Simulation summary

1. Al (Fm-3m), Ag on Al's site next to a vacancy of Al, in the lowest form on its migration path: RPBE (remark: the same calculation in PBEsol missed its lab check) lowest eigenvalue of the elastic dipole tensor (positive for lattice expansion) -1.8 eV, intermediate principal elastic dipole component (sign convention: positive = expansive) -1.6 eV, highest principal component of the elastic dipole tensor, P$_{max}$ (positive for expansion of the host) -1.4 eV
2. gaseous nacnac, name: the neutral radical of the N,N'-dimethyl-2,4-pentanediiminato ligand: binary-encounter-Bethe (BEB) theory on Hartree-Fock orbitals with an ωB97M-V threshold (remark: not checked against measurements) total electron impact ionisation cross-section at 50 eV 18.9 Å², total electron impact ionisation cross-section at 70 eV 20.3 Å², total electron impact ionisation cross-section at 100 eV 20.0 Å², total electron impact ionisation cross-section at 200 eV 16.1 Å², total electron impact ionisation cross-section at 500 eV 9.51 Å², total electron impact ionisation cross-section at 1000 eV 5.78 Å²
3. amorphous In-Ga-O with In:Ga = 3:1, O atom (bonded to 3 In and 1 Ga; 3.06 Å from the defect) at an O vacancy holding two H (charge +2; as one H on metal and a hydroxyl; the missing O was bonded to 1 In and 2 Ga; nearest metals Ga at 1.7 Å, Ga at 2.2 Å, In at 2.4 Å, In at 3.2 Å and Ga at 3.4 Å): DFT-r2SCAN (remark: not checked against measurements; a learned potential made the glass; includes a lasting rearrangement of the glass; without the cell's charged background, about 0.2 eV higher per unit of positive charge; with the core hole its sign may differ) initial-state O 1s core-level binding energy shift relative to the O average in the defect-free film 0.61 eV, O 1s binding energy shift in the initial-state approximation, relative to the same atom without the defect 0.20 eV
4. isolated slab with 6 metal-atom layers built from bulk antipolar Pbca HfO$_2$ in the (100) orientation, hkl for a 10.0 × 5.2 × 5.0 Å cell, adsorbate-free, in-plane cell optimized, areas quoted as cleaved: r2SCAN+rVV10 (remark: not checked against measurements) ⟨q$_{Bader}$⟩ of cations in cation layer 1 (surface layer = 1, average of both faces) 2.57 e, ⟨q$_{Bader}$⟩ of cations in cation layer 2 (surface layer = 1, average of both faces) 2.65 e, ⟨q$_{Bader}$⟩ of cations in cation layer 3 (surface layer = 1, average of both faces) 2.66 e
5. alpha-quartz SiO2 (P3221), Al on Si's site next to F on O's site, charge +1, spin 1/2, about C1 symmetry: r2SCAN on HSE06 geometries (remark: HSE06, which gave the structure, may spread the hole too far) total net spin on aluminum atoms -0.01 electrons, total net spin on fluorine atoms 0.00 electrons, total net spin on oxygen atoms 1.04 electrons, total net spin on silicon atoms -0.02 electrons
6. 3C-SiC (F-43m), N migration by the interstitial mechanism, path: the lowest for long-range travel, charge 0: DFT-PBEsol (remark: a rival form or path lies close; not checked against measurements) activation volume for migration (positive when the barrier increases with pressure) -3.3 Å3, strain derivative of the migration barrier for biaxial strain in the (001) plane (tensile positive), minimum over orientations -66 meV/%, rate of change of the diffusion barrier with equibiaxial tensile strain in the (001) plane, highest value over orientations 307 meV/%, min. dE_m/dε over orientations (uniaxial stress ∥ [110], tensile ε > 0) -43 meV/%, largest (most positive) strain coefficient of the migration energy among orientations, under uniaxial tension along [110] 237 meV/%
7. amorphous HfAl2O5, one He atom, at one cell's bottleneck, in a ring of 4 Al, 2 Hf and 6 O atoms, centred 1.83 Å from the nearest atom of the undisturbed glass, closest contact He to O 2.07 Å: r2SCAN+rVV10 (remark: a learned potential made the glass) jump distance 4.7 Å, maximum displacement of any glass atom between the initial and final states of the hop 0.6 Å, saddle-point energy of that single hop relative to its higher-energy endpoint (lower-precision settings) 0.72 eV, diffusion barrier of that individual hop from its more stable site, with coarser settings 0.90 eV
8. WSi$_2$ (tungsten disilicide) (I4/mmm, no. 139), unsupported (110) film with a thickness of 1.14 nm, made, 5-layer slab at 300 K, current in the [1$\bar{1}$$\bar{1}$] direction: PBEsol on rescaled r2SCAN geometries (remark: not checked against measurements) width-normalized ballistic conductance at ΔE$_F$ = -0.2 eV 8.64 G₀/nm, width-normalized ballistic conductance at ΔE$_F$ = -0.1 eV 8.11 G₀/nm, width-normalized ballistic conductance at ΔE$_F$ = +0.1 eV 6.56 G₀/nm, width-normalized ballistic conductance at ΔE$_F$ = +0.2 eV 6.28 G₀/nm
9. gas-phase EI fragmentation YF$_2$ + e⁻ → [YF]⁺ + F + 2e⁻: ωB97M-V//ωB97X-D3(BJ) (remark: not checked against measurements) thermodynamic threshold energy at 0 K 12.86 eV
10. TaBr$_5$ + SiH$_2$Cl$_2$ → Ta(SiHCl$_2$)Br$_4$ + HBr silylation transition state in the gas phase, on the singlet surface: ωB97X-D3(BJ) imaginary frequency magnitude 307 1/cm, Hirshfeld fragment charge (first reactant) 0.09 e
11. gaseous GeH3(OtBu), name: (tert-butoxy)germane: ωB97M-V//ωB97X-D3(BJ) energy of the optimised cation relative to the vertically ionised molecule -0.53 eV
12. Ni$_3$Si (trinickel silicide) (Pm$\bar{3}$m, no. 221), nitrogen trapped by the nickel vacancy: r2SCAN+rVV10 on rescaled r2SCAN geometries (remark: not checked against measurements) log₁₀(N$_{vac}$/N$_{host}$) for a trapped N fraction of 0.5 at T = 100 °C -13.2, log₁₀(N$_{vac}$/N$_{host}$) for a trapped N fraction of 0.5 at T = 400 °C -7.8, log₁₀(N$_{vac}$/N$_{host}$) for a trapped N fraction of 0.5 at T = 800 °C -5.3
13. InGaZnO$_4$ (IGZO) (P2/m, no. 10), $\mathrm{V_{Ga}}$–$\mathrm{W_{In}}$ center, ordered cations, ground-state configuration in each charge state: DFT-r2SCAN (remark: the supercell may bias an open shell's anisotropy; not checked against measurements) lowest principal value of the elastic dipole tensor for q = +2, E$_F$ = E$_{VBM}$ (positive = expansive) -2.4 eV, P$_2$ (principal elastic dipole components ordered P$_1$ ≤ P$_2$ ≤ P$_3$, positive = expansive), q = +2, E$_F$ = E$_{VBM}$ 1.7 eV, maximum eigenvalue of the elastic dipole tensor P$_{ij}$ for q = +2 and E$_F$ = E$_{VBM}$ (positive = expansive) 4.9 eV
14. gas-phase reaction SnCl3(hmds) → SnCl3 + hmds, hmds: bis(trimethylsilyl)amido: ωB97M(2)//PBE0-D3(BJ) (remark: not checked against measurements) DH_298 (bond dissociation enthalpy) 342.3 kJ mol⁻¹
15. hydroxylated α-Al2O3(0001), with 15.3 bridging OH per nm², reaction OH* + CF3COOH → O2CCF3* + H2O (surface group's replacement), 1.37 nm² cell: r2SCAN+rVV10 length of the newly formed Al-O bond in the product 1.90 Å
16. layered hexagonal AlN doped with 16.7 cat% B, held flat, epitaxially strained to the (0001) plane of the wurtzite phase at +3% biaxial strain, single Al$_{40}$B$_8$N$_{48}$ SQS: DFT-PBEsol (remark: not checked against measurements) ΔE relative to the wurtzite film 237.2 meV per formula unit
17. layer of Cl adatoms on the Si-terminated (110) surface of Mo$_5$Si$_3$, periodic surface cell of 1.01 square nanometres: optB88-vdW//rev-vdW-DF2 (remark: not checked against measurements; the surface itself rearranges) mean formation energy per adsorbate at 14.9 per nm², against Cl$_2$(g) -1.11 eV
18. amorphous SiCN:H with a hydrogen content of 39 at.% (simulation cell Si$_{36}$N$_{22}$C$_{28}$H$_{54}$), reaction Si-H + NH3 → Si-NH2 + H2 of one molecule with one Si-H bond, one representative 1.47 Å bond, attacked Si coordinated by 1 H and 3 N, leaving H by 1 Si: r2SCAN on r2SCAN+rVV10 geometries (remark: the same calculation in r2SCAN+rVV10 missed its lab check on reaction energies; the glass is a bond-switching model) reaction energy E$_{rxn}$ (w.r.t. the isolated molecule and bare glass, by-product outgassed, negative if downhill) -0.25 eV
19. adlayer of atomic O on Si-terminated MnP-type RhSi(011) (axes b < a < c), periodic surface cell of 1.58 square nanometres: RPBE//rev-vdW-DF2 (remark: not checked against measurements; lies above a mixture of thinner and denser layers in rev-vdW-DF2) mean formation energy per adsorbate at 2.5 per nm², against O$_2$(g) -1.93 eV
20. gas-phase DEA reaction SiH$_2$=NH + e⁻ → SiHNH + H⁻, parent molecule: silanimine: B2GP-PLYP-D3(BJ)//ωB97X-D3(BJ) (remark: not checked against measurements) thermodynamic threshold energy at 0 K 2.85 eV
21. ferroelectric lithium niobate, $\mathrm{Cr_{Li}}$: DFT-r2SCAN Cr local moment for q = +3 (PAW sphere) 1.87 μ_B, Cr local moment for q = +2 (PAW sphere) 2.59 μ_B
22. wurtzite GaN alloyed with Y at 8.33% of the cation sites, (0001) film, equibiaxial strain +1%, one SQS realization, cell contents Ga$_{44}$Y$_4$N$_{48}$: DFT (LDA) (remark: not checked against measurements) longitudinal sound velocity v$_{33}$^D 7.42 km s⁻¹
23. clean copper (111) surface, reaction RuCp2 → C10H9Ru* + H* (by C-H scission; RuCp2 = bis(cyclopentadienyl)ruthenium) at a full inhibitor layer of butanethiol (bound by BuSH → C4H9S* + ½ H2; 6.1 per nm²), in-plane cell area 1.48 nm², pressure of the gas 10 Pa: transition-state theory on rev-vdW-DF2//r2SCAN+rVV10 (remark: not checked against measurements; a surface atom is drawn up, over an unknown barrier; from a constrained structure, not a true saddle; the final products' energy is unknown; with estimated vibrations) log10 of the net rate per site in s⁻¹ at 150 °C, ignoring competing reactions -48.5, log10 of the net rate per site in s⁻¹ at 250 °C, ignoring competing reactions -39.2, log10 of the net rate per site in s⁻¹ at 350 °C, ignoring competing reactions -32.8
24. GaP (gallium phosphide) (F$\bar{4}$3m, no. 216), C substituting for P at the (111) coherent twin boundary, rotational twin, charge state -1: PBEsol on rescaled r2SCAN geometries (VASP) (remark: not checked against measurements; uncertain by about 0.005 eV from the potential step across the fault) dopant segregation energy at the site closest to the fault plane, taken from the side of the polar fault with the lower dopant energy, negative values meaning segregation is favored 0.034 eV, minimum segregation energy over sites near the planar fault, for the side of the polar fault on which the defect has the lower energy, negative if bound to the fault 0.002 eV